First-principles data

According to HISS + one-dimensional multiphonon theory with HSE06 coupling, interstitial H neighboring a N-on-O substitution (H_i–N_O) in m-hafnium oxide (3-fold Hf-coordinated O site, mean distance 2.08 Å, total magnetic moment 1 μB for q = +3 and 0 μB for q = +2, metastable configuration for q = +2) (remark: one charge is never the lowest (negative U); it has rearranged away from the named sites; the pair isn't bound at some charges; the host also self-traps holes; the repulsion is overstated; such values missed their lab check badly, and real capture can be far faster) has a direct multiphonon capture cross-section at 300 K (hole capture at charge +2) of 8.2e-22 cm².